CHGNet 0.3.0+D3(BJ) (machine-learned potential) gives InAlN2 (P3m1) (+1.6% biaxial strain in the (0001) plane) a lowest q = 0 optical phonon frequency ν_opt (minus sign if imaginary) of 125.0 cm^-1.

PET-OMat-S (machine-learned potential) predicts that PbSi4 (R3m) has a lowest q = 0 optical phonon frequency ν_opt (minus sign if imaginary) of 30.76 cm^-1.

PBEsol gives CoCu (P4/nmm) a lowest q = 0 optical phonon frequency ν_opt (minus sign if imaginary) of 143.6 cm^-1.

MACE-MPA-0 (machine-learned potential) gives Zr3Ge3N8 (R3) a lowest q = 0 optical phonon frequency ν_opt (minus sign if imaginary) of 87.27 cm^-1.

MACE-MPA-0+D3(BJ) (machine-learned potential) gives β-Si3N4 ((0001)-plane biaxial strain: -1.2%) a lowest q = 0 optical phonon frequency ν_opt (minus sign if imaginary) of 161.2 cm^-1.

PET-MAD-S 1.6 (machine-learned potential) predicts that Ba2ZrTiO6 (P4/mmm) ((100)-plane biaxial strain: -0.5%) has a lowest q = 0 optical phonon frequency ν_opt (minus sign if imaginary) of -287.4 cm^-1.

PBE predicts that a sheet of WReO6 has a lowest q = 0 optical phonon frequency ν_opt (minus sign if imaginary) of 53.46 cm^-1.

MACE-MPA-0 (machine-learned potential) predicts that InSbTe4 (Cmmm) has a lowest q = 0 optical phonon frequency ν_opt (minus sign if imaginary) of -48.71 cm^-1.

PET-MAD-S 1.6 (machine-learned potential) predicts that In3GaP4 (I-43m) has a lowest q = 0 optical phonon frequency ν_opt (minus sign if imaginary) of 21.83 cm^-1.

MACE-MPA-0 (machine-learned potential) gives Nb2AsP (Imm2) (-0.5% uniaxial strain along [100]) a lowest q = 0 optical phonon frequency ν_opt (minus sign if imaginary) of 127.0 cm^-1.

PBEsol predicts that In2PAs (P3m1) has a lowest q = 0 optical phonon frequency ν_opt (minus sign if imaginary) of 44.54 cm^-1.

PET-OMat-S (machine-learned potential) predicts that Fe3Co10Mn (P3m1) has a lowest q = 0 optical phonon frequency ν_opt (minus sign if imaginary) of 32.41 cm^-1.

vdW-DF-C09 predicts that InBNSb (P3m1) has a lowest q = 0 optical phonon frequency ν_opt (minus sign if imaginary) of 61.55 cm^-1.

optB88-vdW predicts that BN (P-6m2) ((0001)-plane biaxial strain: +3%) has a lowest q = 0 optical phonon frequency ν_opt (minus sign if imaginary) of 62.63 cm^-1.

AM05 gives MgSc2C2 (P-6m2) ((0001)-plane biaxial strain: -1%) a lowest q = 0 optical phonon frequency ν_opt (minus sign if imaginary) of 110.3 cm^-1.

PBE predicts that a sheet of WSSe (under an in-plane biaxial strain of -1.5%) has a lowest q = 0 optical phonon frequency ν_opt (minus sign if imaginary) of 190.2 cm^-1.

PET-OMat-S (machine-learned potential) predicts that NiAuGe2 (Pmn21) has a lowest q = 0 optical phonon frequency ν_opt (minus sign if imaginary) of -54.68 cm^-1.

LAK gives MgSnN2 (P3m1) a lowest q = 0 optical phonon frequency ν_opt (minus sign if imaginary) of 142.2 cm^-1.

MACE-MPA-0 (machine-learned potential) gives Pb2HfSnO6 (P4mm) a lowest q = 0 optical phonon frequency ν_opt (minus sign if imaginary) of -61.15 cm^-1.

r²SCAN predicts that tetragonal Pt2Si has a lowest q = 0 optical phonon frequency ν_opt (minus sign if imaginary) of 136.5 cm^-1.

PBEsol predicts that a sheet of BiInS3 has a lowest q = 0 optical phonon frequency ν_opt (minus sign if imaginary) of 38.42 cm^-1.

PET-OMat-S (machine-learned potential) predicts that ScAlN2 (R-3m) (+2% uniaxial strain along [11-20]) has a lowest q = 0 optical phonon frequency ν_opt (minus sign if imaginary) of 193.7 cm^-1.

PBE gives MgZn3O4 (Pmm2) ((001)-plane biaxial strain: +1.5%) a lowest q = 0 optical phonon frequency ν_opt (minus sign if imaginary) of 103.7 cm^-1.

vdW-DF2 gives LaAu (Cmcm) (+1% biaxial strain in the (001) plane) (remark: doubtful: the pseudopotential, basis or grid may have caused an error) a lowest q = 0 optical phonon frequency ν_opt (minus sign if imaginary) of 55.99 cm^-1.

rigid-ion Morse (force field) gives MgZnO2 (P4/mmm) (+1% uniaxial deformation along [100]) a lowest q = 0 optical phonon frequency ν_opt (minus sign if imaginary) of 196.9 cm^-1.

SevenNet-l3i5 (machine-learned potential) gives PbOSe (P213) a lowest q = 0 optical phonon frequency ν_opt (minus sign if imaginary) of 21.71 cm^-1.

MEAM (force field) predicts that FeAl (Pm-3m) (under biaxial strain of +2.4% in the (001) plane, other dimensions fixed) has a lowest q = 0 optical phonon frequency ν_opt (minus sign if imaginary) of 231.4 cm^-1.

LDA predicts that γ-ZrH has a lowest q = 0 optical phonon frequency ν_opt (minus sign if imaginary) of 143.1 cm^-1.

PBEsol predicts that YScSi2O7 (C2) ((001)-plane biaxial strain: +2.4%) has a lowest q = 0 optical phonon frequency ν_opt (minus sign if imaginary) of 116.3 cm^-1, a direction-averaged optical dielectric constant of 3.474 and a directionally averaged long-wavelength refractive index of 1.864.

r²SCAN gives PbSi5N8 (R-3m) (+4.5% biaxial strain in the (0001) plane, other dimensions held) a lowest q = 0 optical phonon frequency ν_opt (minus sign if imaginary) of 115.9 cm^-1.

PET-MAD-S 1.6 (machine-learned potential) gives LaCuAsCl (R3m) a lowest q = 0 optical phonon frequency ν_opt (minus sign if imaginary) of 29.58 cm^-1.

PBE gives SnGe3 (P-4m2) ((100)-plane biaxial strain: +1%) a lowest q = 0 optical phonon frequency ν_opt (minus sign if imaginary) of 60.90 cm^-1.